DFT results

We ran r2SCAN+U shifted to the HSE06 gap on trigonal NaAlVF6 in #163 and found that its onset of direct absorption at 1 per μm is 5.99 eV, its calculated onset above band gap is 1.68 eV, its onset of direct absorption at 10 per μm is 9.83 eV, its direct absorption at 589 nm is 0.00 per μm and its efficiency of an ideal solar cell 0.5 μm thick by direct absorption is 0.0 %.
We ran r²SCAN on orthorhombic SmCoSb3 in #57 and found that its mean Bader basin volume (Sm) is 19.5 Å³, its mean Bader basin volume (Co) is 13.4 Å³ and its mean Bader basin volume (Sb) is 27.8 Å³.
When rhombohedral Sr2CaPt7Si2 in #166 is calculated with r²SCAN, the colour CIELAB (L*) is 79, the colour CIELAB (a*) is 3, the colour CIELAB (b*) is 4 and the colour CIELAB (C*) is 5.
We ran r²SCAN on monoclinic La8RhIn2 in #12 and found that its states at the Fermi level is 0.98 per eV per atom.
We ran r²SCAN on monoclinic Sc4Nb2In3N3 in #15 and found that its formation energy is -1.18 eV/atom.
We ran r²SCAN on cubic TiCrIrAl in #216 and found that its electrons per atom (filled shells, Ti 3d) is 2.9, its band centre from the Fermi level (filled shells, Ti 3d) is -2.71 eV, its electrons per atom (filled shells, Cr 3d) is 5.2, its band centre from the Fermi level (filled shells, Cr 3d) is -2.31 eV, its electrons per atom (filled shells, Ir 5d) is 8.0 and its band centre from the Fermi level (filled shells, Ir 5d) is -3.94 eV.
When monoclinic C12H12F6N2O4Si in #14 is calculated with r2SCAN+rVV10, the energy above hull is 172 meV/atom, the cohesive energy is 5.02 eV/atom and the density is 1.91 g/cm³.
We ran HSE06 on rhombohedral PaHSeBr in #160 and found that its calculated band gap is 2.04 eV.
When monoclinic Mg(VO)2(PO4)2 in #12 is calculated with r2SCAN+U, the elastic constant (C46) is 3.6 GPa.
When L12 TiCo3 is calculated with r²SCAN, the log moment slope with log volume is 1.17 and the hydrostatic bulk modulus is 200 GPa.
We ran r2SCAN+U on RbFePaO5 in C2/c and found that its nearest neighbours (Fe–O) is 1.80 Å, its nearest neighbours (Pa–O) is 2.12 Å and its nearest neighbours (Rb–O) is 2.69 Å.
We ran r2SCAN+rVV10 on monoclinic C12H12CoN8 in #14 and found that its electron density of states mass is 9.4 m_e, its effective density of conduction states at 300 K is 7.3e+20 per cm³, its distance to the next conduction band of its spin is 0.00 eV, its hole mass is 2.2 m_e, its hole density of states mass is 3.8 m_e and its effective density of valence states at 300 K is 1.8e+20 per cm³.
We ran r2SCAN+rVV10 shifted to the HSE06 gap on orthorhombic Na4Sr3As4 in #71 and found that its refractive index at long wavelengths is 2.86, its electronic permittivity is 8.20, its refractive index at 589 nm is 3.17, its birefringence at long wavelengths is 0.234, its birefringence at 589 nm is 0.431 and its onset of direct absorption at 1 per μm is 0.71 eV.
When tetragonal MgNi2IrC in #123 is calculated with r²SCAN, the quadrupole coupling size (Ni) is 23.4 MHz, the highest NQR line (Ni) is 12.1 MHz, the field gradient Vzz (C) is -1.38 ×10²¹ V/m² and the field gradient's asymmetry (C) is 0.00.
We ran r2SCAN with spin–orbit coupling on rhombohedral RbZn2In2F7 in #155 and found that its valence spin splitting is 0.00 meV and its conduction spin splitting is 0.00 meV.
We ran r²SCAN on V2ZnC in P63/mmc and found that its formation energy is -0.43 eV/atom.
When Ruddlesden-Popper Ba2ZrO4 in I4/mmm is calculated with r²SCAN, the mean Bader basin volume (Ba) is 24.2 Å³, the mean Bader basin volume (Zr) is 9.8 Å³ and the mean Bader basin volume (O) is 15.1 Å³.
When the 193Ir Mössbauer resonance in tetragonal MnIr3 in #139 is calculated with r²SCAN, the mean isomer shift against Ir metal is 0.42 mm/s.
We ran r²SCAN on orthorhombic Ca5Au6Zn in #71 and found that its electrons per atom (filled shells, Au 5d) is 9.8, its band centre from the Fermi level (filled shells, Au 5d) is -4.74 eV, its electrons per atom (filled shells, Zn 3d) is 10 and its band centre from the Fermi level (filled shells, Zn 3d) is -7.45 eV.
When tetragonal Sc2Ti2O5Se2 in #139 is calculated with r²SCAN, the field gradient Vzz (Sc) is 2.60 ×10²¹ V/m², the field gradient's asymmetry (Sc) is 0.00, the quadrupole coupling size (Sc) is 13.8 MHz, the highest NQR line (Sc) is 2.96 MHz, the field gradient Vzz (Ti) is 3.12 ×10²¹ V/m² and the field gradient's asymmetry (Ti) is 0.00.
We ran r2SCAN+U on europium-intercalated graphite (EuC6) and found that its mean spins with what they induce (Eu) is 7.14 μB.
We ran r²SCAN on monoclinic Sr2AlSi in #11 and found that its permittivity at 633 nm (ε1) is 4.2 and its permittivity at 633 nm (ε2) is 14.
When triclinic PdTeBrCl in #2 is calculated with r2SCAN+rVV10, the field gradient Vzz (Cl) is 21.8 ×10²¹ V/m², the field gradient's asymmetry (Cl) is 0.17, the quadrupole coupling size (Cl) is 43.1 MHz and the highest NQR line (Cl) is 21.7 MHz.
When CoPdPt3 in C2/m is calculated with r²SCAN, the largest spin moment within a sphere is 2.29 μB.